Calculated properties

Within G0W0 from HSE06, monoclinic F4 Mn1 Na1 (No. 12) (start: HSE06) is found to have a band gap by G0W0 from HSE06 of 6.78 eV, a least direct gap within one spin by G0W0 from HSE06 of 6.86 eV, a splitting of the conduction edge between the spins by G0W0 from HSE06 of 1.48 eV and a splitting of the valence edge between the spins by G0W0 from HSE06 of 2.20 eV.

α-FeF3 (start: HSE06) was studied in G0W0 from HSE06, where its band gap by G0W0 from HSE06 equals 7.97 eV, its least direct gap within one spin by G0W0 from HSE06 equals 7.99 eV, its splitting of the conduction edge between the spins by G0W0 from HSE06 equals 0.00 eV and its splitting of the valence edge between the spins by G0W0 from HSE06 equals 0.00 eV.